Calculated properties

crystal & symmetry & case & method & remark & result \\
\hline
CsI2Tl & R3m & - & PBEsol & - & highest zone-centre vibration of the computed cell 69.86 cm⁻¹ \\
MgSe3Si & R-3 & - & PBEsol & - & highest zone-centre vibration of the computed cell 392.3 cm⁻¹ \\
Na2Ni3Se4 & Fmmm & - & MACE-MPA-0 (machine-learned potential) & - & highest zone-centre vibration of the computed cell 290.5 cm⁻¹ \\
ClFHNa & Pmn21 & - & r2SCAN & doubtful: two programs disagree under PBEsol & highest zone-centre vibration of the computed cell 2507 cm⁻¹ \\
PdSi2 & Fm-3m & - & PET-OMat-S (machine-learned potential) & - & highest zone-centre vibration of the computed cell 322.2 cm⁻¹ \\
Mg2In2IBr3Cl2 & Fmmm & - & HSE06 & - & highest zone-centre vibration of the computed cell 310.2 cm⁻¹ \\
CuAl & Pm-3m & - & PET-OMat-S (machine-learned potential) & - & highest zone-centre vibration of the computed cell 312.8 cm⁻¹ \\
F6MnPt & R-3 & uniaxial strain ε = +1% along [11-20] & PBEsol & - & highest zone-centre vibration of the computed cell 545.6 cm⁻¹; largest spin moment on one atom 3.910 μB; energy relative to the unstrained cell 0.116 meV/atom; uniaxial stress, positive in tension 0.257 GPa \\